Computed values

Sn3Se2I2 (C2/m, no. 12)
functional: DFT (LDA)
remark: doubtful: it relaxed to a cell whose proportions differ from the given one's by over 8%
formation enthalpy: -0.55 eV atom⁻¹

YLi2NaP2 (P-3m1, no. 164)
functional: DFT-r2SCAN
formation enthalpy: -1.09 eV atom⁻¹

In2VAsO8 (Amm2)
functional: DFT-r2SCAN
formation enthalpy: -1.96 eV atom⁻¹

Rh2BaSi (R-3m, no. 166)
functional: DFT (LDA)
formation enthalpy: -0.60 eV atom⁻¹

SnV4Te8 (F-43m, no. 216)
functional: DFT-r2SCAN
remark: doubtful
formation enthalpy: -0.47 eV atom⁻¹

Au2SbSn (Pm, no. 6)
functional: MACE-MPA-0 (machine-learned potential)
formation enthalpy: -0.11 eV atom⁻¹

Ba2Hg3Ga (Pmm2)
functional: optB88-vdW
remark: doubtful: it includes the strain energy of another functional's geometry
formation enthalpy: -0.52 eV atom⁻¹

sodium zinc arsenate (I-4, no. 82)
functional: DFT-PBEsol
formation enthalpy: -1.51 eV atom⁻¹

ordered SrCuSi0.5Ge0.5 (P-6m2, no. 187)
functional: SevenNet-0 (machine-learned potential)
formation enthalpy: -0.38 eV atom⁻¹

GaIn3NAs3 (P3m1, no. 156)
functional: DFT-r2SCAN
formation enthalpy: -0.16 eV atom⁻¹

RhRuZrAg (F-43m, no. 216)
functional: DFT-r2SCAN
formation enthalpy: -0.17 eV atom⁻¹

In2Pt2Sr (I4/mmm, no. 139)
functional: BLYP
formation enthalpy: -0.76 eV atom⁻¹

Ge5Sn3 (R3m)
functional: optB88-vdW
formation enthalpy: 0.04 eV atom⁻¹

Ga2InSb3 (Cmc21, no. 36)
functional: DFT-r2SCAN
formation enthalpy: -0.21 eV atom⁻¹

TaHf3Se6Te2 (P2/m, no. 10)
functional: DFT-r2SCAN
remark: doubtful: it includes the strain energy of another functional's geometry
formation enthalpy: -1.24 eV atom⁻¹

ordered In0.25Ga0.625Al0.125N (P3m1, no. 156)
functional: PET-MAD-S 1.6 (machine-learned potential)
formation enthalpy: -0.59 eV atom⁻¹